| crystal | space group | case | theory | remark | result |
|---|---|---|---|---|---|
| bare NiO(100) | - | etch step CF3I(g) → CF3 (near the surface, with no covalent bond to it) + I (on 2 Ni) (CF3I breaking its C-I bond), 1.38 nm² cell | RPBE//r2SCAN+rVV10 | not checked against measurements; a structure isn't fully relaxed; no Hubbard U | energy barrier from the adsorbed state 0.90 eV; energy of the transition state relative to the isolated reactants 1.16 eV; overall energy barrier (largest energy rise from any state to any later state) 1.19 eV |
| cyclo[C(CH2CH3)CH2CH2CHCH] adsorbate on the Al-terminated (100) surface of NiAl | - | - | rev-vdW-DF2 | this method missed its lab check | formation energy with CH4(g) and H2(g) as reference states 4.32 eV |
| gaseous SnCp | - | name: (cyclopentadienyl)tin | G0W0@ωB97X-D3(BJ)//ωB97X-D3(BJ) | not checked against measurements | negative of the energy of occupied level 7 relative to vacuum, counted from the highest, degenerate levels grouped 13.6 eV; negative of the energy of occupied level 8 relative to vacuum, counted from the highest, degenerate levels grouped 14.6 eV; negative of the energy of occupied level 9 relative to vacuum, counted from the highest, degenerate levels grouped 15.0 eV; negative of the energy of occupied level 10 relative to vacuum, counted from the highest, degenerate levels grouped 17.4 eV; negative of the energy of occupied level 11 relative to vacuum, counted from the highest, degenerate levels grouped 17.9 eV; negative of the energy of occupied level 12 relative to vacuum, counted from the highest, degenerate levels grouped 22.4 eV |
| TS for the homogeneous vapor-phase exchange of ligands that converts Ti(CH3)Cl3 and SiH2I2 into TiCl3I and SiH2ICH3 | - | reaction path with 2S+1 = 1 | ωB97X-D3(BJ) | - | breaking Ti–C bond length 2.35 Å; order of the breaking titanium-carbon bond from Mayer analysis 0.48; breaking Si–I bond length 2.56 Å; order of the breaking silicon-iodine bond from Mayer analysis 0.80; r(Ti–I) for the bond being formed 2.80 Å; Mayer bond index for the forming Ti-I bond 0.63 |
| surface-hydroxylated (0001) α-Al2O3 (areal density of bridging OH = 15.3 nm⁻²) | - | C atom (bonded to H and 2 C; one of 3 alike) of intact adsorbed In(acac)3, at a coverage of 0.73/nm² | HSE06 ΔSCF on r2SCAN+rVV10 geometries | not checked against measurements | core-level C 1s binding-energy shift (relative to C bonded to H and 2 C in gaseous In(acac)3) -0.77 eV |
| HZO | Pc | Mg–W defect pair (Mg_Hf–W_Hf), polar orthorhombic phase, Hf and Zr in alternate (001) planes, charge -1, spin 1/2, about C1 symmetry, nucleus: O with 1 W at 1.95 Å, 1 Zr at 2.21 Å and 1 Hf at 2.24 Å, 1.95 Å from the atom with the most spin | HSE06 | - | smallest-magnitude principal value of the ¹⁷O hyperfine tensor 7.85 MHz; ¹⁷O HFC principal value A_ii (second largest in magnitude) 10.1 MHz; ¹⁷O principal hyperfine coupling constant (largest in magnitude) -17.9 MHz; core-polarisation term of the isotropic ¹⁷O HFCC 4.85 MHz |
| HfO2 in the tetragonal P42/nmc structure with In replacing 6.25% of the cations, charge-balanced by vacancies on 1.56% of the O sites | - | in-plane lattice fixed to the polar phase's (111) plane at 0% biaxial strain, most stable orientation of this phase, one Hf30In2O63 special quasirandom structure | HSE06 on r2SCAN+rVV10 geometries | not checked against measurements; the tetragonal cell is distorted, and is tetragonal only on average | highest occupied state relative to that of the polar Pca2_1 film (anion alignment) -0.02 eV; conduction band minimum relative to that of the polar Pca21 film (aligned at the anions) 0.05 eV |
| wurtzite AlN | P63mc | Mo on Al's site, net spin 4 μB at charge -1 and 5 μB at charge -2 | DD-r2SCAN | - | double acceptor level (−2/−1) above E_v 5.57 eV; double acceptor level (−2/−1) below E_c 1.07 eV |
| AlH2 adsorbed on Al-terminated D023-ZrAl3(110) | - | - | optB88-vdW//rev-vdW-DF2 | the same calculation in rev-vdW-DF2 missed its lab check | ΔE_f vs. Al(s) and H2(g) -0.42 eV |
| [TiCl(OH)3(H2O)2]⁻(aq) | - | oct., spin mult. 2 | ωB97M-V/SMD//B3LYP-D4 with 12 explicit outer waters | - | net intrinsic atomic orbital charge of the outer-sphere water molecules -0.26 e |
| amorphous SiO2 with 4.1 F per nm² | - | etch step (*O)SiF3 + F(g) → *O• + SiF4(g) (F• breaking the last Si-O back bond, from the Si side; once the site has reacted with 1 HF), at a site where one Si atom starts bonded to F at 1.56, F at 1.56, F at 1.57, O at 1.60 Å, 1.45 nm² cell | r2SCAN+rVV10 | one patch of a glass that a learned potential made; one site of one small amorphous model; the surface is metastable, as it has a lower form | Bader charge on the reacting O atom in the transition state -1.46 e; Bader charge on the reacting Si atom in the transition state 3.39 e; Bader charge on the reacting F atom in the transition state -0.24 e |
| solution-phase Si-Si bond oxidation of Si(OH)3-SiH2F (Si cluster model, oxidizer: H2O2, solvent: water) | - | stepwise oxidative pathway, 1 M etchant, 3 added explicit waters | B3LYP-D4/C-PCM | this method missed its lab check | ΔG at 25 °C from the lower to the upper of the two points defining the ωB97M-V barrier 57.9 kJ mol⁻¹ |
| an O vacancy near the interface of HfO2 on GaN(0001) | - | 3.5 Å into the amorphous HfO2 from interface 2, the N face, (000-1), of GaN against HfO2, at a site bonded to 4 Hf | HSE06 | one site in one model; one charge is only metastable; includes a wider rearrangement of the stack; a nearby site is lower; a lower state of another sort isn't counted; not converged with the cell's size; a lower structure may be missing; this method missed its lab check | +2/+1 trap level above the GaN valence band edge 4.80 eV; conduction band minimum of GaN minus the (+2/+1) charge transition level -1.59 eV; E_t − E_v (+2/+1), a-HfO2 5.66 eV; trap depth below the conduction band of amorphous HfO2, +2/+1 transition -0.10 eV |
| Si vacancy near the HfSiO4/Si(001) interface | - | Si side of interface 1 (upper Si(001) face adjoining HfSiO4), depth 8.6 Å, site with 4 Si neighbors | HISS | one site in one model; one charge is only metastable; a nearby site is lower; a lower state of another sort isn't counted; the same calculation in HSE06 missed its lab check | thermodynamic transition level ε(+2/+1) relative to the Si valence band maximum -0.12 eV |
| Mo(110) (clean surface) | - | B atom (bonded to 3 H, and to 3 Mo of the surface) of intact adsorbed BH3, at a coverage of 0.89/nm² | r2SCAN+rVV10 | - | shortest B–H bond length 1.26 Å; largest bonded B–H distance 1.28 Å; B(adsorbate)-Mo(surface) bond distance 2.29 Å; height h above the top non-H atom of the adsorbate-free slab 1.6 Å |
| the aqueous cleavage of the Si-O bond of SiF3-OHf(OH)3 (a cluster model of a silicate of Hf) by F⁻ | - | 3 further explicit waters, etchant at 1 mol/L, associative path | ωB97M-V/C-PCM//B3LYP-D4 | this method missed its lab check; the metal has fewer neighbors than in many solids, so may react far more easily than its film; the metal may hold too few waters; forms with a further bridge, which can be much lower, were left out | overall free-energy barrier ΔG‡ (25 °C, largest climb from the reactants or any earlier minimum) 44.9 kJ mol⁻¹; log10(k_Eyring/s⁻¹) per bond at 25 °C with 1 mol/L etchant 4.9 |
| amorphous In-Ga-Zn oxide (In:Ga:Zn = 3:1:1) | - | In atom (bonded to 6 O; 2.58 Å from the defect) at interstitial H (charge -1; as a hydroxyl; nearest metals Ga at 2.5 Å, In at 2.6 Å, In at 2.6 Å, Ga at 2.6 Å and In at 3.1 Å) | r2SCAN | not checked against measurements; a learned potential made the glass; metals trap two of the electrons, and in HSE06 such forms are almost never as stable as charge +1; without the cell's charged background, about 0.2 eV higher per unit of positive charge; with the core hole its sign may differ | initial-state In 1s core-level binding energy shift relative to the In average in the defect-free film -0.13 eV; initial-state ΔBE(In 1s) vs. the same atom without the defect -0.09 eV |
| amorphous phase of In-Ga-Zn-O with 1:3:6 cation stoichiometry | - | O atom (bonded to 2 In and 2 Zn at 2.00 to 2.32 Å), melt-quench model no. 6, without defects | HSE06 on r2SCAN geometries | such values missed their lab check; a learned potential made the glass | ¹⁷O NMR quadrupolar coupling parameter C_Q -3.06 MHz |
| 4H-silicon carbide | - | C–P defect pair (C_Si–P_Si), 4H polytype, charge 0, spin 1/2, on the quasi-cubic site of Si and the quasi-cubic site of Si, about C1 symmetry, nucleus: Si with 4 C at 1.88 to 1.93 Å, 3.03 Å from the atom with the most spin | HSE06 | this charge is never the stable one; the isotropic part lacks core polarization | smallest-magnitude principal value of the ²⁹Si hyperfine tensor -20.6 MHz; ²⁹Si hyperfine parameter A_2 (principal values ordered by magnitude) -21.4 MHz; ²⁹Si A-tensor eigenvalue of greatest magnitude -25.9 MHz |
| product complex of the gas-phase abstraction Rh(Me-amd)(CO)2 + O → Rh(CH3NC(CH3)NCH2)(CO)2 + OH | - | triplet; Me-amd: N,N'-dimethylacetamidinate | ωB97M-V//ωB97X-D3(BJ) | not checked against measurements | 298 K enthalpy referenced to the isolated reactants -191.8 kJ mol⁻¹ |
| Ti(N(CH3)2)4 + SiH2Cl2 → TiH(N(CH3)2)3 + SiHCl2N(CH3)2 (gas phase) | - | - | ωB97X-D3(BJ) | - | Ti–N interatomic distance for the bond that reacts in the first reactant 1.90 Å; Mayer bond order of the reacting Ti-N bond in the first reactant 0.96; atomic charge of Ti in the first reactant from Hirshfeld population analysis 0.51 e; Si–H interatomic distance for the bond undergoing reaction in the second reactant 1.47 Å; Mayer bond order of the reacting Si-H bond in the second reactant 0.94; Hirshfeld charge of the silicon atom in the second reactant 0.35 e |
| surface reaction NiCl2* + H* ⟶ NiCl* + HCl* on the Ni(111) slab | - | - | harmonic transition-state theory on RPBE//rev-vdW-DF2 | the saddle is only one stage's, and another may be higher; DFT didn't follow the whole path | 200 °C forward rate constant per site at unit coverages, log10(k/s⁻¹) -1.3; 300 °C forward rate constant per site at unit coverages, log10(k/s⁻¹) 1.8; 400 °C forward rate constant per site at unit coverages, log10(k/s⁻¹) 3.9; log10 of the backward rate constant in site⁻¹ s⁻¹ at 300 °C and unit coverages 13.1 |
| unpassivated clean InAs(110) surface | - | neutral Bi atom on As's site, 1.57 nm² surface cell | rev-vdW-DF2//r2SCAN+rVV10 | r2SCAN+rVV10 missed its lab check | E_seg (layer 6 → top layer), negative if favorable -0.67 eV; total-energy difference E_2nd layer − E_6th layer -0.11 eV; segregation energy from the 6th to the 3rd atomic layer, negative if favorable -0.12 eV; E_seg, 6th → 4th layer (negative if favorable) -0.02 eV |
| bare Ge(001)-2×1 surface | - | reaction BH3(g) → BH2* + H* (dissociative adsorption; BH2 goes to the Ge atom and H to the Sn atom) at neighbouring atoms of two dimers in one row (bare Ge and bare Sn), 2.56 nm² surface cell | HSE06-D3(BJ)//r2SCAN+rVV10 | not checked against measurements | reaction energy from separated reactants to product -0.83 eV |